As measured, unstrained GaN (zinc blende, F-43m) has an electronic permittivity of 5.35 (single crystal, 300 K). Within GGA-PBEsol, zinc-blende GaN (F-43m) (+3% biaxial strain in the (001) plane, other dimensions held) (remark: doubtful) is found to have a one-third of the trace of the high-frequency dielectric tensor of 6.443. Within PET-OMAD-S+D3(BJ) (machine-learned potential), monoclinic ZrPtSe$_4$ (P2/m) is found to have a Hill shear modulus of 24.79 GPa, an aggregate Young's modulus Y (VRH) of 63.58 GPa and a polycrystalline Poisson's ratio ν (Hill average) of 0.282. InGaAl2N4 (P3m1) was studied in GW (G0W0 from PBE), where its theoretical energy band gap equals 2.2 eV. Within GGA-PBE, monoclinic MnB$_3$C (P2$_1$/c) is found to have a unit-cell parameter a of 5.659 Å, a lattice parameter b of 5.116 Å, a cell parameter along the c axis of 5.740 Å and a cell angle beta (conventional cell) of 120.0 deg.